DFT results

Task: estimate the MACE-MPA-0 (machine-learned potential) result for cubic NbMo₇ (space group Im-3m, #229) (remark: without LO-TO splitting).
Answer: highest Γ-point phonon frequency 252 cm⁻¹

Q: What does r2SCAN give for Ca3Nb2O8 (space group C2/m)?
A: The cell volume per atom is 15.0 Å^3/atom.

Task: estimate the WC result for rhombohedral ordered Sc₀.₅Ga₀.₅N (space group R-3m, #166) (-1% strain applied along the [0001] axis).
Answer: calculated minimum vertical band gap 2.770 eV

Q: What does PBEsol give for rhombohedral ordered Hg₀.₂Cd₀.₈S₀.₂Te₀.₈ (space group R3m, #160) (+0.8% isotropic strain within the (0001) plane)?
A: The frequency of the lowest Γ-point optical mode (negative values denote imaginary frequencies) is 18.13 cm⁻¹.

Task: estimate the PBEsol result for hexagonal ordered VSe₁.₅Te₀.₅ (space group P-6m2, #187).
Answer: magnetization M 0.31 μB/atom

Q: What does PBEsol give for Y2RuCo3 (space group R-3m) (on the lattice of Sc2RuCo3)?
A: The magnetization M is 0.14 μB/atom.

Task: estimate the mBEEF result for orthorhombic MgScInS₄ (space group Imma, #74).
Answer: cell volume per atom 21.9 Å^3/atom

Task: estimate the MACE-MPA-0+D3(BJ) (machine-learned potential) result for orthorhombic Ti₃SnO₈ (space group Immm, #71) (remark: doubtful: the cell and its end members may not have kept one structure).
Answer: energy relative to the composition-weighted average of SnO₂ and TiO₂ in their P42/mnm forms 24.83 meV per atom